Computed values

| crystal | system | theory | remark | result |
|---|---|---|---|---|
| clean Si(001)-(2×1) under +1.5% biaxial strain | reaction S (adatom) + Si (top layer) → S (top layer) + Si (adatom) (incorporation of an adatom), cell cross-section 2.44 nm² parallel to the surface | r2SCAN+rVV10 | - | mean length of the S atom's bonds to the host (as an adatom) 2.17 Å; mean length of the S atom's bonds to the host (in the top layer) 2.36 Å |
| clean InP(001) with the (2×4) mixed-dimer reconstruction | neutral S atom on P's site, cell cross-section 2.77 nm² parallel to the surface | r2SCAN+rVV10 | includes a rearrangement of the surface | mean length of the S atom's bonds to the host (in the fifth atomic layer) 2.62 Å |